formula & space group & system & theory & remark & result \\
\hline
Hg2Zn5Se7 & Imm2 & Sb_Hg, 1 in every 4 substituted & HSE06 hybrid DFT & - & calculated largest energy gap near the Fermi level 1.078 eV; calculated energy gap between occupied and unoccupied states 0.000 eV \\
BeHg2Te3 & P3m1 & - & vdW-DF3-opt2 & - & calculated energy gap between occupied and unoccupied states 0.000 eV \\
Ir8Ag5Rh & Amm2 & - & r2SCAN meta-GGA & - & average bond length from Ag to its 12 closest atoms 2.848 Å \\
MnCoB2 & Pmc21 & V_B^{0} (site 1 of 2), 32-atom supercell & r2SCAN meta-GGA & - & N(E) within ~0.4 eV of EF 0.467 states/eV per atom; spin polarization near EF -34.63 %; total spin magnetic moment of the cell 22.61 μB; highest spin magnetic moment among all atomic sites 2.820 μB \\
In3La2YGa3 & Amm2 & - & r2SCAN meta-GGA & - & formation energy from the elements -0.6 eV per atom \\
barium hydride nitride (Ba2NH) & R3m & O_N, 1 in every 7 substituted & MACE-MPA-0 (machine-learned potential) & - & substitutional energy -4.0 eV \\
ordered ZrS1.75Se0.25 & Cm & sheet, 1 ML & TASK & - & valence band maximum below the vacuum level 6.8 eV \\
TaMo3S4Se4 & P1 & P_Se (site 3 of 4), 1 in every 8 substituted & BEEF-vdW & - & N(E) within ~0.4 eV of EF 0.411 states/eV per atom \\
NaIO3 & Pnma & - & r2SCAN+rVV10 & - & calculated minimum vertical band gap 4.378 eV \\
CaRu2Ga3 & Cmcm & - & PET-OMAD-S (machine-learned potential) & - & formation energy from the elements -0.4 eV per atom \\
ordered ZnGe0.5Si0.5As2 & I-42m & Al_Si, 1 in every 4 substituted & HSE06 hybrid DFT & - & calculated largest energy gap near the Fermi level 0.470 eV; calculated energy gap between occupied and unoccupied states 0.000 eV \\
Ru3Pt4NiAl4 & Cm & Pb substituting for Pt (next to 3 Al and 5 Ru), 1 in 12 & HSE06 hybrid DFT & doubtful: it includes the strain energy of another functional's geometry & substitutional energy 1.6 eV \\